Computed values

rhombohedral calcium zirconium borate (R-3, no. 148) / r²SCAN with independent particles and HSE06's gap / Abbe number: 52.6 / spread of the onset of absorption between polarisations: 0.09 eV / electronic permittivity by independent particles: 3.13 / limiting solar efficiency of a film 500 nm thick: 0.0 % / absorption coefficient at 589 nm: 0.00 per μm
rhombohedral strontium calcium cadmium oxide SrCaCd2O4 (R-3m, no. 166) / r²SCAN with independent particles and HSE06's gap / Abbe number: 24.4 / spread of the onset of absorption between polarisations: 0.10 eV / electronic permittivity by independent particles: 4.02 / limiting solar efficiency of a film 500 nm thick: 0.4 % / absorption coefficient at 589 nm: 0.00 per μm